Calculated properties

formula	case	functional	remark	bulk-normalized polar displacement at the slab center (component along the bulk polarization) [%]	in-plane polar displacement of cations relative to anions at the film centre (magnitude) [Å]	out-of-plane cation–anion polar displacement magnitude δ⊥ at the film center [Å]
a free-standing (010) film of 4 cation layers cut from polar orthorhombic (Pca21) HfO2	polar axis c, in-plane lattice relaxed, with areas as cut, bare	r2SCAN+rVV10	not checked against measurements	112	0.322	0.000